Computed values

hexagonal CaIr3Ga2 (No. 191)
functional: r2SCAN
interband ε2 (0.5 eV): 22
interband ε2 (0.75 eV): 36
interband ε2 (1 eV): 59
interband ε2 (1.25 eV): 45
interband ε2 (1.5 eV): 34
interband ε2 (2 eV): 12